Formula, Symmetry, measured, Theory, Result
Sc3Ni2, P4/mbm, -, r²SCAN, D_calc 4.72 g cm⁻³; E_hull (compound itself excluded from the hull) 46 meV per atom; cohesion energy 4.62 eV atom⁻¹; density of states at the Fermi level 0.73 per eV per atom
rhombohedral Bi2Te3, R-3m, "density 7.74 g/cm³ (hexagonal, 298 K)", r2SCAN+U+rVV10, D_calc 7.59 g cm⁻³; E_hull (compound itself excluded from the hull) -64 meV per atom
Sc2TiN3, "Immm, orthorhombic", -, r²SCAN, D_calc 4.68 g cm⁻³; E_hull (compound itself excluded from the hull) 12 meV per atom; cohesion energy 6.61 eV atom⁻¹; density of states at the Fermi level 0.24 per eV per atom
FeCrTeO6, P42nm, -, r2SCAN+U, D_calc 5.76 g cm⁻³; E_hull (compound itself excluded from the hull) 2 meV per atom
Mg3CuZn2Sn3, "P3m1, trigonal", -, r²SCAN, D_calc 5.52 g cm⁻³; E_hull (compound itself excluded from the hull) 9 meV per atom; cohesion energy 2.58 eV atom⁻¹; density of states at the Fermi level 0.19 per eV per atom
Nb5CuB2, "I4/mcm, tetragonal", -, r²SCAN, D_calc 8.07 g cm⁻³; cohesion energy 6.41 eV atom⁻¹; density of states at the Fermi level 0.663 per eV per atom
V4GaSnC2, "P-6m2, hexagonal", -, r²SCAN, D_calc 6.88 g cm⁻³; E_hull (compound itself excluded from the hull) 46 meV per atom; cohesion energy 5.46 eV atom⁻¹; density of states at the Fermi level 0.59 per eV per atom
PbTeO3, "P4_1, tetragonal", "PbTeO3 (triclinic, P-1): density 7.356 g/cm³ (X-ray density)", r2SCAN+rVV10, D_calc 7.61 g cm⁻³; E_hull (compound itself excluded from the hull) -11 meV per atom; cohesion energy 4.08 eV atom⁻¹
ordered Sc0.75Ga0.25N, "Pm-3m, cubic", -, r2SCAN+rVV10, D_calc 4.95 g cm⁻³; E_hull (compound itself excluded from the hull) 178 meV per atom; cohesion energy 6.05 eV atom⁻¹; density of states at the Fermi level 0.00 per eV per atom
Au7Sn2, "R-3m, rhombohedral", -, r²SCAN, D_calc 14.02 g cm⁻³; E_hull (compound itself excluded from the hull) 119 meV per atom; cohesion energy 3.33 eV atom⁻¹; density of states at the Fermi level 0.33 per eV per atom
ZrNiAl-type LaPtSn, -, -, r²SCAN, D_calc 10.48 g cm⁻³; E_hull (compound itself excluded from the hull) -69 meV per atom; cohesion energy 5.45 eV atom⁻¹; density of states at the Fermi level 0.27 per eV per atom
Ag16Cd8PtSi7O32, "P1, triclinic", -, r²SCAN, D_calc 6.76 g cm⁻³; E_hull (compound itself excluded from the hull) 101 meV per atom; cohesion energy 4.19 eV atom⁻¹
Th5Pd2, "C2/c, monoclinic", -, LDA, D_calc 12.18 g cm⁻³; E_hull (compound itself excluded from the hull) 70 meV per atom; density of states at the Fermi level 1.16 per eV per atom
SbTe2, "P-3m1, trigonal", -, vdW-DF-cx, D_calc 6.72 g cm⁻³; E_hull (compound itself excluded from the hull) 53 meV per atom; density of states at the Fermi level 0.65 per eV per atom
CdMnCr4S8, "F-43m, cubic", -, r²SCAN, D_calc 3.97 g cm⁻³; E_hull (compound itself excluded from the hull) 3 meV per atom; cohesion energy 4.05 eV atom⁻¹
LiLa2S3, "C2/m, monoclinic", -, r²SCAN, D_calc 4.36 g cm⁻³; E_hull (compound itself excluded from the hull) 64 meV per atom; cohesion energy 5.23 eV atom⁻¹; density of states at the Fermi level 0.40 per eV per atom